First-principles data

Compound; Space group; System; Method; Lattice constant a [Å]; Lattice constant b [Å]; Lattice constant c [Å]; Density [g/cm³]; Mean distance to the nearest neighbour [Å]; Shortest distance from In to its first shell of neighbours [Å]
Cu2CdIn2Se5; Cm; +1.6% biaxial strain in the (001) plane; DFT-r2SCAN; 22.00; 4.229; 5.733; 5.585; 2.487; 2.597